First-principles data

| Crystal | Symmetry | Case | Functional | Remark | Result |
|---|---|---|---|---|---|
| Ag₆InAl | #148 | - | MACE-MPA-0 (machine-learned potential) | - | average volume per atom 19.0 Å³/atom |
| Hf2Co2Au | P4/mbm | (100) surface, 6.9 Å film | LDA | - | workfunction 3.60 eV |
| Sc3Ge4 | Cmcm | neutral Ge vacancy (next to 3 Ge and 6 Sc), 42-atom cell, Sc-rich | r2SCAN+rVV10 | - | energy of formation 0.08 eV |
| GeAs₂Te₄ | #166 | sulfur-on-germanium substitution, 1 in every 4 substituted | HSE06 | - | theoretical E_gap (HOMO-LUMO) 0.000 eV |
| Pb₂CdSTe₂ (101̄0) | #164 | slab thickness = 11.3 Å | MS1 | - | E_vac − E_VBM 4.55 eV |
| In5GaN4As2 | Cm | neutral Ga interstitial, 24-atom cell, from the pure elements | PBEsol | doubtful: it relaxed to a cell whose proportions differ from the given one's by over 8% | energy of formation 2.24 eV |
| Pd5Zn6 | C2/m | Pt substituting for Pd (site 3 of 3), 1 in 15 | PBEsol | - | substitutional energy -0.02 eV |
| HfMn2P2 | I4/mmm | (100) surface, 5.7 Å film | PBEsol | - | DOS near E_F (about ±0.2 eV) 1.022 states/eV per atom; near-E_F spin polarization -25.08 %; largest atomic spin magnetic moment 1.633 Bohr magnetons |